First-principles data

With r2SCAN, we obtain for NNi3Pt [Pm-3m] an interband ε2 at 3 eV of 12 and an interband ε2 at 5 eV of 9.6.
Calculations on L12 ScGa3 [Pm-3m] with r2SCAN yield an interband ε2 at 3 eV of 14 and an interband ε2 at 5 eV of 9.7.
With r2SCAN, we obtain for Ge4MgRu [I4/mcm] an interband ε2 at 0.5 eV of 14, an interband ε2 at 0.75 eV of 18, an interband ε2 at 1 eV of 19, an interband ε2 at 1.25 eV of 27, an interband ε2 at 1.5 eV of 27 and an interband ε2 at 2 eV of 25.
Calculations on C2GaGeMo4 [P-6m2] with r2SCAN yield an interband ε2 at 0.5 eV of 60, an interband ε2 at 0.75 eV of 40, an interband ε2 at 1 eV of 32, an interband ε2 at 1.25 eV of 28, an interband ε2 at 1.5 eV of 36 and an interband ε2 at 2 eV of 20.
Calculations on Zr5CSb3 [P63/mcm] with r2SCAN yield an interband ε2 at 3 eV of 14 and an interband ε2 at 5 eV of 12.
Calculations on As2Hf6Pt [P-62m] with r2SCAN yield an interband ε2 at 0.5 eV of 46, an interband ε2 at 0.75 eV of 32, an interband ε2 at 1 eV of 28, an interband ε2 at 1.25 eV of 25, an interband ε2 at 1.5 eV of 28 and an interband ε2 at 2 eV of 26.
Calculations on Ag3Ga3Zn2 [P-1] with r2SCAN yield an interband ε2 at 0.5 eV of 85, an interband ε2 at 0.75 eV of 53, an interband ε2 at 1 eV of 37, an interband ε2 at 1.25 eV of 32, an interband ε2 at 1.5 eV of 29 and an interband ε2 at 2 eV of 20.
With r2SCAN, we obtain for Ga5Pd2Sc4 [P2/m] an interband ε2 at 3 eV of 13 and an interband ε2 at 5 eV of 9.2.
With r2SCAN, we obtain for Y4Pd2O [P21/m] an interband ε2 at 0.5 eV of 68, an interband ε2 at 0.75 eV of 42, an interband ε2 at 1 eV of 29, an interband ε2 at 1.25 eV of 23, an interband ε2 at 1.5 eV of 16 and an interband ε2 at 2 eV of 8.7.
Calculations on FeIrMnTa [F-43m] with r2SCAN yield an interband ε2 at 0.5 eV of 57, an interband ε2 at 0.75 eV of 50, an interband ε2 at 1 eV of 26, an interband ε2 at 1.25 eV of 29, an interband ε2 at 1.5 eV of 29 and an interband ε2 at 2 eV of 28.
With r2SCAN, we obtain for Sc6Ni13Ga4 [Im-3m] an interband ε2 at 3 eV of 13 and an interband ε2 at 5 eV of 6.8.
With r2SCAN, we obtain for Cu4Mg5Rh [P4/mmm] an interband ε2 at 0.5 eV of 122, an interband ε2 at 0.75 eV of 52, an interband ε2 at 1 eV of 35, an interband ε2 at 1.25 eV of 24, an interband ε2 at 1.5 eV of 19 and an interband ε2 at 2 eV of 13.
Calculations on Fe3O12Sr4Zn [Im-3m] with r2SCAN+U yield an interband ε2 at 3 eV of 7.7 and an interband ε2 at 5 eV of 1.6.
Calculations on NdNiSb2 [P4/nmm] with r2SCAN yield an interband ε2 at 0.5 eV of 95, an interband ε2 at 0.75 eV of 50, an interband ε2 at 1 eV of 31, an interband ε2 at 1.25 eV of 23, an interband ε2 at 1.5 eV of 14 and an interband ε2 at 2 eV of 10.
Calculations on CIn4N3Ti8 [P-3m1] with r2SCAN yield an interband ε2 at 3 eV of 13 and an interband ε2 at 5 eV of 11.
Calculations on Al3Ca3RhSi2 [P-62m] with r2SCAN yield an interband ε2 at 3 eV of 13 and an interband ε2 at 5 eV of 7.1.
With r2SCAN, we obtain for F6Fr2KZn [Fm-3m] an interband ε2 at 3 eV of 0.00 and an interband ε2 at 5 eV of 0.00.
With r2SCAN, we obtain for La3Cu4Ga2 [C2/m] an interband ε2 at 3 eV of 9.8 and an interband ε2 at 5 eV of 7.2.
Calculations on Cu2Mg2Pd3 [C2/m] with r2SCAN yield an interband ε2 at 0.5 eV of 63, an interband ε2 at 0.75 eV of 25, an interband ε2 at 1 eV of 12, an interband ε2 at 1.25 eV of 10, an interband ε2 at 1.5 eV of 11 and an interband ε2 at 2 eV of 12.
With r2SCAN, we obtain for Pt2RhSi [Fmmm] an interband ε2 at 0.5 eV of 31, an interband ε2 at 0.75 eV of 40, an interband ε2 at 1 eV of 46, an interband ε2 at 1.25 eV of 42, an interband ε2 at 1.5 eV of 38 and an interband ε2 at 2 eV of 28.
Calculations on OPt2Zr4 [I4/mmm] with r2SCAN yield an interband ε2 at 3 eV of 13 and an interband ε2 at 5 eV of 12.
Calculations on Mg4Ir2SnSi [P-6m2] with r2SCAN yield an interband ε2 at 3 eV of 6.7 and an interband ε2 at 5 eV of 9.1.
With r2SCAN, we obtain for Al3IrSc3Si2 [P-62m] an interband ε2 at 3 eV of 18 and an interband ε2 at 5 eV of 9.6.
With r2SCAN, we obtain for BaSr2CaCu [P4/mmm] an interband ε2 at 0.5 eV of 52, an interband ε2 at 0.75 eV of 44, an interband ε2 at 1 eV of 24, an interband ε2 at 1.25 eV of 15, an interband ε2 at 1.5 eV of 13 and an interband ε2 at 2 eV of 9.3.